DFT results

According to r2SCAN meta-GGA, a Ga atom (bonded to 4 O; 2.81 Å from the defect) at an O vacancy (charge 0; the missing O was bonded to 1 In and 2 Ga; nearest metals In at 1.5 Å, Ga at 1.7 Å, Ga at 2.8 Å, Zn at 3.2 Å and Zn at 3.3 Å) in amorphous In-Ga-Zn oxide (In:Ga:Zn = 2:1:1) (remark: not checked against measurements; a learned potential made the glass; with the core hole its sign may differ) has an initial-state Ga 1s binding-energy shift (relative to its element's mean in the defect-free film) of -0.07 eV and an initial-state Ga 1s binding-energy shift (relative to the same atom without the defect) of 0.08 eV.
According to r2SCAN ΔSCF on r2SCAN+rVV10 geometries, a Si atom (bonded to O and 3 C) of intact adsorbed SiMe3(OEt) on am-HfO₂ with a surface OH concentration of 6.7 per nm² (coverage 0.84 × 10¹⁴ cm⁻²) (remark: not checked against measurements; one small patch, and a learned potential made the glass) has a core-level Si 2p3/2 binding-energy shift (relative to Si bonded to O and 3 C in gaseous SiMe3(OEt)) of -0.43 eV, an initial-state part of the Si 2p3/2 shift (relative to Si bonded to O and 3 C in gaseous SiMe3(OEt)) of 0.63 eV and a final-state (screening) part of the Si 2p3/2 shift (relative to Si bonded to O and 3 C in gaseous SiMe3(OEt)) of -1.06 eV.
According to DD-r2SCAN, the Si self-interstitial (Siᵢ) in alpha-quartz SiO₂ (P3₂21) (total spin moment of 1 μB in the +3 charge state and 0 μB in the +2 charge state) (remark: one charge is never the lowest (negative U); an unsure charge correction; such barriers missed their lab check, and real ones can be far lower) has a classical capture barrier from the configuration-coordinate curves (hole capture at charge +2) of 0.17 eV and a Marcus capture barrier (hole capture at charge +2) of 0.18 eV.
According to r2SCAN+rVV10, HfCl4 adsorbed on a full inhibitor layer of acetic acid (bound by AcOH + OH* → C2H3O2* + H2O; 3.8 per nm²) on non-crystalline RuO₂ skin on Ru(0001) carrying 3.8 OH groups per nm² (native oxide of ruthenium, modelled) (lateral cell area: 1.57 nm²) (remark: not checked against measurements; one patch of a glass that a learned potential made) has a molecular adsorption energy (negative if bound) of -2.11 eV.